Formula  Space group  Method  Remark  Energy relative to the composition-weighted average of Y2NCl3 and Y2NBr3 in their C2/m forms [meV per atom]
Br3 Cl3 N2 Y4  Cm, no. 8  TPSS  doubtful: it includes the strain energy of another functional's geometry  0.167